Calculated properties

Crystal; System; Theory; Remark; Rice-Wang change in the work of separation per antisite atom (negative if embrittling) (antisite atom on the NiSi2 fracture surface) [eV]
Si substituting for Ni at the coincidence interface of Si-terminated NiSi2(111) with N-terminated TiN(111); one antisite atom per 0.88 nm², 7:12 coincidence of surface cells, 10.9° rotation, TiN strained by -2.8% and -2.8%; RPBE; "the same calculation in r2SCAN missed its lab check; an idealized interface, with no sites tried inside the TiN; the conductor would break within itself first; the fracture surfaces are metastable"; -1.32